Simulation summary

We ran ωB97X-D3(BJ) on the activated complex through which NH₃ oxidatively adds to IrCl₃ in the gas phase to yield IrH(NH₂)Cl₃ (reaction path with spin multiplicity 3) and found that its imaginary frequency magnitude is 1275 cm⁻¹, its r(Cl–N) for the extra bond linking the two reactants is 4.19 Å, its Cl-N Mayer bond order (extra bond between the reactants) is 0.12, its sum of Hirshfeld atomic charges Σq over the fragment from reactant 1 is -0.25 e and its total spin population on the atoms of the first reactant is 1.60. We ran ωB97X-D3(BJ) on the transition state of the gas-phase protolysis MoCl4 + CH3OH → Mo(CH3O)Cl3 + HCl (triplet path) and found that its imaginary frequency magnitude is 802 cm⁻¹, its sum of Hirshfeld atomic charges Σq over the fragment from reactant 1 is -0.09 e and its total spin population on the atoms of the first reactant is 1.95. When the transition state of the gas-phase insertion Pt(MeCp)(CH3)3 + SiCl2 → Pt(SiCl2CH3)(MeCp)(CH3)2 (on the singlet potential energy surface) is calculated with ωB97X-D3(BJ), the imaginary frequency magnitude is 148 cm⁻¹ and the sum of Hirshfeld atomic charges Σq over the fragment from reactant 1 is 0.49 e. We ran ωB97X-D3(BJ) on the transition state of the gas-phase ligand exchange Ru(C2H5)Cp(CO)2 + SiH3N(CH3)2 → Ru(N(CH3)2)Cp(CO)2 + SiH3CH2CH3 (on the singlet potential energy surface) and found that its imaginary frequency magnitude is 336 cm⁻¹ and its sum of Hirshfeld atomic charges Σq over the fragment from reactant 1 is 0.09 e. We ran ωB97X-D3(BJ) on the transition state of the gas-phase abstraction Ir(EtCp)(cod) + OH → Ir(cyclo[CH2CH2CHCHCH2CHCHCH])(EtCp) + H2O (doublet path; cod: 1,5-cyclooctadiene) and found that its imaginary frequency magnitude is 647 cm⁻¹, its sum of Hirshfeld atomic charges Σq over the fragment from reactant 1 is 0.14 e and its total spin population on the atoms of the first reactant is 0.32. We ran ωB97X-D3(BJ) on the activated complex through which Si₂H₆ oxidatively adds to PtCl₂(CO) in the gas phase to yield Pt(SiH₃)₂Cl₂(CO) (reaction path with 2S+1 = 1) and found that its imaginary frequency magnitude is 278 cm⁻¹, its r(Pt–H) for the extra bond linking the two reactants is 1.95 Å, its Pt-H Mayer bond order (extra bond between the reactants) is 0.19 and its sum of Hirshfeld atomic charges Σq over the fragment from reactant 1 is -0.09 e. When the transition state of the gas-phase reaction Si(CH3)3(N(CH3)2) + Si(OH)(OSiH3)3 → Si(OH)(CH3)3 + Si(OSiH3)3(N(CH3)2) (singlet path; second reactant: a molecular model of a lone silanol; surface modeled: silica) is calculated with ωB97X-D3(BJ), the imaginary frequency magnitude is 85 cm⁻¹ and the sum of Hirshfeld atomic charges Σq over the fragment from reactant 1 is 0.18 e. We ran ωB97X-D3(BJ) on the activated complex in the gas-phase protolytic reaction between SnCl$_4$ and HCOOH that yields Sn(HCOO)Cl$_3$ and HCl (on the singlet potential energy surface) and found that its imaginary frequency magnitude is 68 cm⁻¹ and its sum of Hirshfeld atomic charges Σq over the fragment from reactant 1 is 0.06 e.